DFT results

When Pb-substituted GaN (P63mc, Ga-site dopant fraction 2.78%, dopant concentration 1.2×10²¹ cm⁻³) (neutral dopants in a periodic supercell, undoped r2SCAN lattice parameters, without SOC) is calculated with TASK on r2SCAN geometries (remark: not checked against measurements), the mean energy of the minority-spin Pb s level in the conduction band (above the valence band edge) is 3.01 eV, the bottom of the minority-spin Pb s level in the conduction band (above the valence band edge) is 2.80 eV, the top of the minority-spin Pb s level in the conduction band (above the valence band edge) is 3.10 eV, the filling of the minority-spin Pb s level in the conduction band is 0.0 % and the share on Pb of the minority-spin Pb s level in the conduction band is 31 %.